Computed values

| Formula | System | Functional | Remark | Bond length d(W-H) [Å] | Shortest W–W bond length [Å] | Longest W–W bond [Å] |
|---|---|---|---|---|---|---|
| clean W(110) | surface W atom (bonded to H and 10 W; level with the adsorbate-free surface's top heavy atom; one of 2 alike) beside the adsorbed product of the step Et* → CH2=CH2* + H* (earlier: Et is adsorbed alone), surface coverage 0.88 nm⁻² | r2SCAN+rVV10 | the product may have lower forms | 1.91 | 2.68 | 3.16 |